DFT results

HSE gives interstitial Ta in rhombohedral Sb2Te3 (R-3m) a dNN(Ta–Te) at q = +3 of 2.59 Å and a dNN(Ta–Te) at q = -1 of 2.65 Å.

r2SCAN+rVV10 predicts that the point defect Taᵢ in t-Te has a dNN(Ta–Te) at q = +3 of 2.64 Å, a dNN(Ta–Te) at q = +2 of 2.63 Å, a dNN(Ta–Te) at q = +1 of 2.57 Å, a dNN(Ta–Te) at q = 0 of 2.62 Å and a dNN(Ta–Te) at q = -1 of 2.60 Å.

DD-RSH-CAM gives the point defect Ta_As in alpha-As₂Te₃ (4i Wyckoff site, 6 Te neighbours, mean distance 2.87 Å) (remark: this charge state isn't settled) a dNN(Ta–Te) at q = +2 of 2.63 Å, a displacement of Ta from the lattice site in charge state +2 of 0.06 Å, a dNN(Ta–As) at q = 0 of 2.70 Å, a displacement of Ta from the lattice site in charge state 0 of 0.58 Å, a dNN(Ta–As) at q = -3 of 2.59 Å and a displacement of Ta from the lattice site in charge state -3 of 0.68 Å.

HSE gives Ta on Bi's site in BiSbTe3 (P2/m) (an ordered alloy) a dNN(Ta–Te) at q = +2 of 2.77 Å, a displacement of Ta from the lattice site in charge state +2 of 0.24 Å, a dNN(Ta–Te) at q = +1 of 2.79 Å, a displacement of Ta from the lattice site in charge state +1 of 0.22 Å, a dNN(Ta–Te) at q = 0 of 2.81 Å and a displacement of Ta from the lattice site in charge state 0 of 0.20 Å.